Relaxed structures from a DFT study of MoF5 adsorbed on Mo(110) precovered with 14.3 Al per nm²

They can include metastable forms and reference structures, such as a clean host or a free molecule. Learned potentials proposed many of the starting structures, and made any amorphous part.

A slab (Al16F5Mo65), relaxed in rev-vdW-DF2 with the first 32 atoms held:
86
Lattice="10.9074 0 0 -3.6358 10.2836 0 0 0 25" pbc="T T F"
Mo 0 0 6
Mo 2.727 0 6
Mo 5.454 0 6
Mo 8.181 0 6
Mo -0.909 2.571 6
Mo 1.818 2.571 6
Mo 4.545 2.571 6
Mo 7.272 2.571 6
Mo -1.818 5.142 6
Mo 0.909 5.142 6
Mo 3.636 5.142 6
Mo 6.363 5.142 6
Mo -2.727 7.713 6
Mo 0 7.713 6
Mo 2.727 7.713 6
Mo 5.454 7.713 6
Mo 0.909 1.285 8.226
Mo 3.636 1.285 8.226
Mo 6.363 1.285 8.226
Mo 9.089 1.285 8.226
Mo 0 3.856 8.226
Mo 2.727 3.856 8.226
Mo 5.454 3.856 8.226
Mo 8.181 3.856 8.226
Mo -0.909 6.427 8.226
Mo 1.818 6.427 8.226
Mo 4.545 6.427 8.226
Mo 7.272 6.427 8.226
Mo -1.818 8.998 8.226
Mo 0.909 8.998 8.226
Mo 3.636 8.998 8.226
Mo 6.363 8.998 8.226
Mo 5.446 0.013 10.44
Mo 8.174 0.018 10.44
Mo 4.548 2.578 10.448
Mo 6.359 5.147 10.445
Mo 3.641 5.165 10.442
Mo 5.446 7.711 10.437
Mo -0.905 2.571 10.469
Mo 1.809 2.561 10.457
Mo 7.255 2.577 10.454
Mo -1.801 5.138 10.465
Mo 0.888 5.15 10.465
Mo -2.72 7.706 10.463
Mo 0.002 7.701 10.481
Mo 2.711 7.719 10.454
Mo -0.919 10.279 10.456
Mo 7.272 10.275 10.451
Mo 2.756 3.973 12.532
Mo 8.153 3.855 12.61
Mo 0.883 9.018 12.627
Mo 3.61 9.033 12.627
Mo 6.317 8.977 12.614
Mo 0.881 1.208 12.709
Mo 3.666 1.27 12.672
Mo 6.371 1.312 12.674
Mo 9.084 1.283 12.658
Mo 0.01 3.8 12.749
Mo 5.437 3.867 12.718
Mo -0.882 6.389 12.724
Mo 7.288 6.43 12.66
Mo 4.558 6.464 12.659
Mo -1.807 8.955 12.713
Mo 1.834 6.45 12.771
Al 2.184 2.541 14.444
Al 3.946 4.957 14.841
Al 2.101 10.04 14.83
Al 4.849 10.009 14.848
Al 4.884 2.33 14.946
Al 7.737 2.336 14.863
Al -1.561 4.645 14.859
Al 6.728 4.882 14.862
Al 1.125 4.959 14.928
Al 5.896 7.456 14.902
Al 3.2 7.616 14.898
Al 0.399 7.694 14.893
Al -3.409 9.774 14.854
Al -0.684 10.232 14.935
Al -2.275 7.297 14.978
Al -0.395 2.11 15.164
F 2.638 0.749 16.562
Mo 2.519 3.046 16.694
F 1.239 4.776 16.738
F 3.751 4.809 16.653
F 0.5 2.316 16.817
F 4.562 2.418 16.751

A slab (Al16F5Mo65), relaxed in rev-vdW-DF2 with the first 32 atoms held:
86
Lattice="10.9074 0 0 -3.6358 10.2836 0 0 0 25" pbc="T T F"
Mo 0 0 6
Mo 2.727 0 6
Mo 5.454 0 6
Mo 8.181 0 6
Mo -0.909 2.571 6
Mo 1.818 2.571 6
Mo 4.545 2.571 6
Mo 7.272 2.571 6
Mo -1.818 5.142 6
Mo 0.909 5.142 6
Mo 3.636 5.142 6
Mo 6.363 5.142 6
Mo -2.727 7.713 6
Mo 0 7.713 6
Mo 2.727 7.713 6
Mo 5.454 7.713 6
Mo 0.909 1.285 8.226
Mo 3.636 1.285 8.226
Mo 6.363 1.285 8.226
Mo 9.089 1.285 8.226
Mo 0 3.856 8.226
Mo 2.727 3.856 8.226
Mo 5.454 3.856 8.226
Mo 8.181 3.856 8.226
Mo -0.909 6.427 8.226
Mo 1.818 6.427 8.226
Mo 4.545 6.427 8.226
Mo 7.272 6.427 8.226
Mo -1.818 8.998 8.226
Mo 0.909 8.998 8.226
Mo 3.636 8.998 8.226
Mo 6.363 8.998 8.226
Mo 2.722 0.008 10.437
Mo 1.799 2.582 10.43
Mo 4.541 2.571 10.435
Mo 3.64 5.145 10.446
Mo 0.891 5.158 10.431
Mo -0.003 7.725 10.447
Mo 1.825 10.277 10.446
Mo 10.899 0.002 10.451
Mo 7.272 2.571 10.46
Mo 9.976 2.581 10.453
Mo 6.362 5.138 10.479
Mo 9.078 5.149 10.454
Mo 2.746 7.712 10.469
Mo 5.454 7.706 10.479
Mo 8.17 7.713 10.482
Mo 4.555 10.27 10.476
Mo 0.888 1.326 12.631
Mo 3.628 1.285 12.635
Mo 6.351 1.257 12.637
Mo 2.676 3.846 12.613
Mo -0.035 3.908 12.618
Mo 1.812 6.431 12.62
Mo -1.81 9.054 12.642
Mo 9.095 1.27 12.667
Mo 5.414 3.82 12.662
Mo 8.179 3.838 12.74
Mo 4.548 6.389 12.739
Mo 7.277 6.394 12.681
Mo -0.914 6.457 12.686
Mo 0.93 9.011 12.659
Mo 3.656 8.972 12.701
Mo 6.394 8.976 12.785
Al -0.588 2.538 14.773
Al 6.59 4.726 14.825
Al 1.178 4.884 14.824
Al -2.358 7.659 14.764
Al 4.907 2.187 14.883
Al 7.625 2.173 14.867
Al 2.169 2.304 14.874
Al 3.843 4.683 14.869
Al 3.038 7.288 14.88
Al 5.839 7.427 14.911
Al 0.4 7.466 14.87
Al -0.409 10.046 14.923
Al 2.351 9.96 14.927
Al 5.086 10.087 14.942
Al -3.079 10.25 14.887
Al -1.603 5.125 14.971
F 6.563 10.204 16.217
F 6.452 4.73 16.662
F -1.65 5.073 16.824
Mo 7.638 6.44 16.757
F 5.773 7.455 16.752
F -2.311 7.78 17.687

A slab (Al16F5Mo65, net moment 2 μB), relaxed in rev-vdW-DF2 with the first 32 atoms held:
86
Lattice="10.9074 0 0 -3.6358 10.2836 0 0 0 25" pbc="T T F"
Mo 0 0 6
Mo 2.727 0 6
Mo 5.454 0 6
Mo 8.181 0 6
Mo -0.909 2.571 6
Mo 1.818 2.571 6
Mo 4.545 2.571 6
Mo 7.272 2.571 6
Mo -1.818 5.142 6
Mo 0.909 5.142 6
Mo 3.636 5.142 6
Mo 6.363 5.142 6
Mo -2.727 7.713 6
Mo 0 7.713 6
Mo 2.727 7.713 6
Mo 5.454 7.713 6
Mo 0.909 1.285 8.226
Mo 3.636 1.285 8.226
Mo 6.363 1.285 8.226
Mo 9.089 1.285 8.226
Mo 0 3.856 8.226
Mo 2.727 3.856 8.226
Mo 5.454 3.856 8.226
Mo 8.181 3.856 8.226
Mo -0.909 6.427 8.226
Mo 1.818 6.427 8.226
Mo 4.545 6.427 8.226
Mo 7.272 6.427 8.226
Mo -1.818 8.998 8.226
Mo 0.909 8.998 8.226
Mo 3.636 8.998 8.226
Mo 6.363 8.998 8.226
Mo 2.706 0.019 10.439
Mo 5.438 0.009 10.426
Mo 10.896 0.002 10.445
Mo 4.522 2.583 10.436
Mo 7.273 2.574 10.446
Mo 3.634 5.151 10.444
Mo -0.004 7.713 10.444
Mo 2.729 7.717 10.439
Mo 4.542 10.282 10.439
Mo 1.797 2.586 10.475
Mo 9.992 2.569 10.478
Mo -1.807 5.134 10.498
Mo 6.382 5.138 10.467
Mo 0.908 5.151 10.471
Mo -2.72 7.695 10.462
Mo 5.464 7.703 10.454
Mo 9.048 1.238 12.646
Mo 6.324 1.283 12.605
Mo 5.434 3.859 12.601
Mo 1.844 6.473 12.649
Mo -1.834 9.013 12.596
Mo 0.895 9.026 12.611
Mo 6.361 8.965 12.649
Mo 0.876 1.274 12.715
Mo 3.609 1.3 12.664
Mo 8.178 3.792 12.744
Mo 2.723 3.892 12.694
Mo 4.574 6.431 12.658
Mo 7.325 6.388 12.747
Mo -0.854 6.454 12.723
Mo 3.638 8.999 12.654
Mo 0.011 3.843 12.786
Al -0.71 2.231 14.837
Al 4.892 2.33 14.818
Al 2.143 2.37 14.803
Al -1.54 4.989 14.797
Al -0.575 10.027 14.809
Al 2.189 10.012 14.827
Al 7.505 2.064 14.897
Al 6.623 4.646 14.878
Al 4.014 4.896 14.873
Al 1.302 5.067 14.861
Al 5.976 7.349 14.941
Al 3.236 7.472 14.919
Al -2.168 7.637 14.878
Al 0.55 7.625 14.926
Al 4.945 9.887 14.93
Al -3.293 9.983 14.856
F 1.834 2.534 16.525
F -1.47 4.898 16.549
F -0.61 2.6 16.61
Mo 0.583 4.28 17.259
F 0.161 5.877 18.131
F 2.2 4.324 18.191

A slab (Al16F5Mo65), relaxed in rev-vdW-DF2 with the first 32 atoms held:
86
Lattice="10.9074 0 0 -3.6358 10.2836 0 0 0 25" pbc="T T F"
Mo 0 0 6
Mo 2.727 0 6
Mo 5.454 0 6
Mo 8.181 0 6
Mo -0.909 2.571 6
Mo 1.818 2.571 6
Mo 4.545 2.571 6
Mo 7.272 2.571 6
Mo -1.818 5.142 6
Mo 0.909 5.142 6
Mo 3.636 5.142 6
Mo 6.363 5.142 6
Mo -2.727 7.713 6
Mo 0 7.713 6
Mo 2.727 7.713 6
Mo 5.454 7.713 6
Mo 0.909 1.285 8.226
Mo 3.636 1.285 8.226
Mo 6.363 1.285 8.226
Mo 9.089 1.285 8.226
Mo 0 3.856 8.226
Mo 2.727 3.856 8.226
Mo 5.454 3.856 8.226
Mo 8.181 3.856 8.226
Mo -0.909 6.427 8.226
Mo 1.818 6.427 8.226
Mo 4.545 6.427 8.226
Mo 7.272 6.427 8.226
Mo -1.818 8.998 8.226
Mo 0.909 8.998 8.226
Mo 3.636 8.998 8.226
Mo 6.363 8.998 8.226
Mo -1.819 5.146 10.435
Mo 0.918 5.137 10.446
Mo 6.361 5.136 10.445
Mo -0.009 7.715 10.437
Mo 2.714 7.711 10.447
Mo 5.432 7.724 10.431
Mo 8.164 7.727 10.43
Mo 2.723 0.007 10.451
Mo 5.45 0.009 10.482
Mo 8.169 0.009 10.454
Mo 10.89 0.018 10.453
Mo -0.909 2.57 10.46
Mo 1.834 2.566 10.476
Mo 4.552 2.572 10.479
Mo 7.275 2.574 10.479
Mo 3.643 5.124 10.469
Mo 0.023 3.878 12.637
Mo -0.911 6.435 12.636
Mo 4.54 6.432 12.62
Mo 7.265 6.479 12.613
Mo -1.863 9.004 12.63
Mo 0.859 8.972 12.643
Mo 6.302 9.014 12.618
Mo 0.927 1.285 12.668
Mo 6.397 1.292 12.681
Mo 9.107 1.293 12.741
Mo 2.759 3.846 12.701
Mo 5.491 3.866 12.739
Mo 8.201 3.907 12.66
Mo 1.813 6.403 12.659
Mo 3.606 8.994 12.685
Mo 3.667 1.263 12.784
Al 7.742 2.496 14.824
Al 5.788 7.545 14.825
Al -3.497 9.991 14.772
Al 1.99 9.955 14.764
Al 2.185 2.125 14.944
Al 4.942 2.305 14.911
Al -0.413 2.371 14.867
Al 1.391 4.744 14.928
Al -1.336 4.927 14.883
Al 4.138 4.991 14.878
Al 6.864 5.098 14.868
Al 0.392 7.318 14.925
Al 3.095 7.42 14.868
Al -2.357 7.471 14.873
Al -0.692 9.765 14.888
Al 4.632 10.085 14.969
F 2.565 0.691 16.216
F 7.693 2.62 16.662
Mo 6.474 0.934 16.757
F 4.898 2.357 16.753
F 4.668 10.148 16.821
F 1.894 9.872 17.693
